First-principles data

r2SCAN predicts that Nowotny–Juza lithium zinc arsenide (remark: signs depend on the cell's orientation) has a piezoelectric stress constant (e14) of 0.68 C/m2.